Formula & Space group & Theory & Modulus of elasticity in shear [GPa] & Tensile modulus [GPa] \\
\hline
Ba6MgPd2W3O18 & I4/mmm & r2SCAN & 58 & 151 \\